With LAK, we obtain for MgNiGe (Pnma) (remark: not checked against measurements) a Fermi surface area (both spin channels included) of 21.4 Å⁻², an average Fermi velocity of 6.08 ×10⁵ m/s and a density of states at the Fermi level of 0.383 states/(eV atom).
Calculations on antipolar orthorhombic (Pbca) Hf0.5Zr0.5O2 doped with 6.25 cat.% Y, charge-compensated by oxygen vacancies on 1.56% of the O sites (epitaxially strained to the (111) plane of the polar phase at 0% biaxial strain, in its own lowest-energy orientation, single Hf15Zr15Y2O63 SQS) with PBEsol (remark: not checked against measurements) yield a relative energy with respect to the ferroelectric Pca2_1 film of -10.0 meV per formula unit.
With r2SCAN+rVV10, we obtain for one Kr atom in Si30C10O55H30 model of organosilicate glass (SiCOH) with a methyl-to-silicon ratio of 1:3 (transition state with closest guest–host pair Kr···H at 2.73 Å, in one cell's bottleneck centred 1.23 Å from the nearest atom of the glass without the guest) (remark: the glass is a bond-switching model) a rigid-host harmonic ω_max of the guest of 120 1/cm and a guest harm. vib. freq. (2nd highest, glass fixed) of 60 1/cm.
Calculations on an Al atom (bonded to 4 C) of intact adsorbed Al2Me6 on α-cristobalite SiO2 (101) with silanol number α_OH = 4.9 nm⁻² (single silanols) (adsorbed at an areal density of 0.61/nm²) with r2SCAN on r2SCAN+rVV10 geometries (remark: partly dissociated, with a bond stretched by over 18%) yield an initial-state Bader charge of Al (no core hole) of 2.27 e, a Bader charge on core-ionised Al, counting the hole's positive charge of 2.25 e and an adsorbate Bader electron gain in the core-hole state (overstates charge transfer) of 0.07.
Calculations on the Y_Be defect in alpha-BeO with HSE06 (remark: the carriers may be the host's own; this method missed its lab check on levels) yield a ZPL position for hole capture by a center of charge 0 of 7.66 eV, a lattice relaxation energy for hole capture by the 0 charge state of 1.05 eV, a mean energy of the phonons coupled to hole capture by a centre of charge 0 of 105 meV, a Huang–Rhys factor S (lower bound, hole capture, q = 0) of 10.0, a classical barrier ΔE_b for non-radiative hole capture in the 0 charge state of 10.39 eV and a PL peak position for radiative hole capture by the 0 charge state of 6.61 eV.
Calculations on the reaction Al(acac)2* + F* → Al vacancy + AlF(acac)2(g) at a top Al atom (originally bonded to 2 O and 2 F) on amorphous Al2O3 with 7.2 F per nm² (1.11 nm² cell) with ωB97M-V//r2SCAN+rVV10 (remark: not checked against measurements; crowded by its periodic images; one patch of a glass that a learned potential made; the surface is metastable, as it has a lower form) yield an etch product desorption energy of 3.01 eV.
With r2SCAN+rVV10, we obtain for O2(ads) on bare β-phase Ga2O3(010) (coverage 0.73 × 10¹⁴ cm⁻², molecular state) (remark: the program warned about an electronic state; the gap nearly closes, so it's sensitive to the cell and method; the surface is metastable, as it has a lower form) a Q_Bader(adsorbate), net of -0.67 e, a change in vacuum level on adsorption of 0.34 eV and an absolute Hirshfeld spin moment of the adsorbate of 0.96 μ_B.
With r2SCAN-D4//ωB97X-D3(BJ), we obtain for gaseous Ni(CO)3(NH3) (name: amminetricarbonylnickel) (remark: not checked against measurements) an adiabatic EA (anion relaxes to weakly associated fragments) of 0.91 eV and a VDE of the anionic complex of weakly interacting fragments of 1.65 eV.
With HSE06 on r2SCAN geometries, we obtain for an O atom (of a hydroxyl; neighbours Ga at 2.02 Å (which has 5 O), In at 2.06 Å (5 O); H at 0.981 Å; 0.98 Å from the defect) at interstitial H (charge +1; as a hydroxyl; nearest metals Ga at 2.5 Å, Ga at 2.6 Å, Zn at 2.6 Å, In at 2.7 Å and Ga at 2.9 Å) in amorphous InGaZnO4 of low density (5.24 g/cm³) (remark: such values missed their lab check; a learned potential made the glass; the sign means little, as η is near 1) a C_Q(¹⁷O) of -5.41 MHz and an asymmetry parameter η of the electric field gradient tensor of 0.94.
Calculations on the gas-phase reaction Si(CH3)3(N(CH3)2) + Si(OH)(NH2)3 → Si(CH3)3(OSi(NH2)3) + HN(CH3)2 (second reactant: a molecular model of a silanol on nitride; surface modeled: silicon nitride) with r2SCAN-D4//ωB97X-D3(BJ) (remark: not checked against measurements) yield a ΔH‡(298 K) relative to separated reactants on the singlet surface of 48.7 kJ mol⁻¹.
Calculations on the Zr_C defect in zinc-blende SiC (neutral, Zr relaxed off-center, resembling a vacancy-interstitial pair) with PBEsol (remark: from a small supercell, whose images affect the defect strongly) yield an interatomic distance from Zr to each of its 3 nearest C among the neighbours of Zr and of its original site of 2.36 Å, a Zr–C stretching force constant for the 3 nearest C atoms among the neighbors of Zr and of its initial site of 6.0 eV/Å², an interatomic distance from Zr to each of its 3 nearest Si among the neighbours of Zr and of its original site of 2.37 Å, a Zr–Si stretching force constant for the 3 nearest Si atoms among the neighbors of Zr and of its initial site of 14.7 eV/Å², a Zr–Si distance (4th nearest Si among the neighbors of Zr and of its original site) of 2.75 Å and a radial force constant for the 4th shortest Zr–Si contact (counting Si atoms neighbouring Zr or its unrelaxed site) of 4.9 eV/Å².
Calculations on Y-doped polar orthorhombic HfO2 (Pca2₁) with Y on 12.5% of cation sites and charge-compensating vacancies on 3.12% of O sites ((111) film, +2% epitaxial strain, one Hf28Y4O62 SQS supercell) with LDA (remark: not checked against measurements; the polar phase is strongly distorted) yield a mean static dielectric constant at fixed strain of 27.2, a κ along the surface normal of the film (static, fixed strain) of 25.4, a one third of the trace of the optical dielectric tensor of 4.99, a low-frequency dielectric constant along [100], the long axis, at constant strain of 22.6, a clamped static relative permittivity along b of 26.6 and an ε_33^S (static, polar axis c) of 32.3.